crystal & system & theory & remark & E$_{⊥}$ in the film (normal to the film plane, negative if opposing P) [MV/cm] \\
\hline
a shorted capacitor of wurtzite Al0.86B0.14N (0001) between Pt(111) electrodes & 8 cation planes thick, ordered alloy with zigzag chains of the rarer cation, fcc Pt strained to fit the film, abrupt single-domain model & r2SCAN+rVV10 & not checked against measurements; an electrode reconstructed & -0.3 \\
a shorted capacitor of wurtzite Ga0.67Sc0.33N (0001) between Zr-ended ZrB2(0001) electrodes & 8 cation planes thick, ordered alloy with zigzag chains of the rarer cation, AlB2-type ZrB2 strained to fit the film, single domain & LDA on r2SCAN+rVV10 geometries & not checked against measurements; an interface reacted; carriers spilled into the film in r2SCAN+rVV10, so barriers and fields reflect a pinned band edge, not the interface & 9.4 \\
short-circuited W(110)/Pca2_1-ZrO$_{2}$(001)/W(110) heterostructure & monodomain film of 8 cation layers, body-centered cubic tungsten strained to match it, abrupt interfaces, cubic fluorite as the nonpolar reference & r2SCAN+rVV10 & not checked against measurements & 1.9 \\
a shorted capacitor of polar (Pca21) Hf0.5Zr0.5O2 (111) between Ru(0001) electrodes & 6 cation planes thick, ordered alloy, hcp Ru strained to fit the film, abrupt single-domain model, polarization counted from cubic fluorite, with Zn in place of all the outermost cations and 1 O removed for each outermost cation at its top interface, polarized toward the top interface & RPBE on r2SCAN+rVV10 geometries & not checked against measurements & 5.0 \\